Computed values

| crystal | space group | system | theory | remark | energy of formation [eV/atom] |
|---|---|---|---|---|---|
| ZnNbNO | P4/nmm, #129 | - | GGA-PBEsol | - | -0.76 |
| Ga₂Co₄MnV | R3m, #160 | R3m chemical order, 25% hetero-pairs | GGA-PBEsol | - | -0.24 |
| InSr₈N₄ | R3̄m, #166 | - | LDA | doubtful: it includes the strain energy of another functional's geometry | -0.84 |
| Mg3Cd4Se7 | R3m | - | r²SCAN | - | -1.06 |
| AlMn₂WB₄ | Pmmm, #47 | - | BEEF-vdW | - | -0.37 |
| TaZn2 | Fd-3m | - | r²SCAN | - | -0.15 |
| WMoSe₆ | P4mm, #99 | - | AM05 | doubtful: it includes the strain energy of another functional's geometry | 0.17 |
| Cs2TiF2Br4 | C2/m | - | GGA-PBEsol | - | -2.22 |
| Pb₂TiBaO₆ | P4mm, #99 | - | HSE06 | - | -2.05 |
| Ag12Sn2BiAs | I4/mmm | - | GGA-PBEsol | - | 0.02 |
| Mo2SnS2Se4 | P3m1 | - | HSE06 | doubtful: it includes the strain energy of another functional's geometry | -0.45 |
| C₂₆H₁₀N₄Te₄ | P1̄, #2 | - | rVV10 | - | 0.20 |